Calculated properties

Task: estimate the DFT (LDA) result for Mn₂Ca₃O₇ [Cmc2₁].
Answer: net magnetic moment 0.5 μB per atom

Q: What does DFT-PBEsol give for CuBiSe2 [R3m]?
A: The formation energy is -0.1 eV per atom.
In experiments on CuBiSe2 (phase not stated), the formation enthalpy is -105.9 kJ/mol (298 K, EMF).

Task: estimate the DFT-PBEsol result for Sn₃TiS₆Se₂ [Cm] (biaxial ε_∥ = -1.2%, (001) plane).
Answer: volume 23 Å³ per atom

Task: estimate the PBE+D3(BJ) result for SrSbSe₂F [P4/nmm] (biaxial ε_∥ = +1.2%, (001) plane).
Answer: volume 24 Å³ per atom

Task: estimate the DFT (r2SCAN) result for Ga3V3N8 [P-6].
Answer: volume 13 Å³ per atom

Q: What does MACE-MPA-0 (machine-learned potential) give for a sheet of CuAlI4 (+0.5% biaxial strain in its plane) (remark: without LO-TO splitting)?
A: The highest zone-center phonon frequency is 280 cm⁻¹.

Task: estimate the DFT-PBE result for ordered Sn₀.₅Si₁.₅GeC [Amm2].
Answer: volume 17 Å³ per atom

Q: What does DFT (LDA) give for InCuPI [I2₁2₁2₁] (biaxial ε_∥ = -3%, (100) plane)?
A: The volume is 25 Å³ per atom.